formula  space group  theory  remark  excess enthalpy over a mechanical mixture of P4/mmm Ta3MnRu2 and P4/mmm Mo3MnRu2 [meV per atom]
Ta2MoMnRu2  I4mm  r2SCAN+rVV10  doubtful: it includes the strain energy of another functional's geometry  55.59